| Compound | Space group | Theory | Conduction-band effective mass [m0] |
|---|---|---|---|
| TlScTe2 | R-3m | r²SCAN+rVV10 | 0.87 |
| Nd2H2I3Br | P3m1 | r²SCAN+rVV10 | 1.10 |